First-principles data

[r2SCAN with half a core hole] amorphous InGaZnO4 (a-InGaZnO4), O atom (neighbours Ga at 1.92 Å (which has 4 O), Ga at 1.94 Å (4 O), Zn at 1.99 Å (5 O), In at 2.28 Å (6 O); 2.47 Å from the defect) at an O vacancy (charge +2; the missing O was bonded to 2 In and 1 Ga; nearest metals Ga at 2.4 Å, In at 2.5 Å, In at 2.5 Å, Ga at 3.0 Å and Zn at 3.1 Å), 1 eV smearing, energy calibration from the experimental ZnO peak position (remark: not checked against measurements; a learned potential made the glass): O K-edge absorption cross section at the 1st of 3 peaks = 1.64 Mb, oxygen K-edge photoabsorption cross section at peak 2 of 3 = 0.77 Mb, absolute height of the 3rd of 3 oxygen K-edge absorption peaks = 0.54 Mb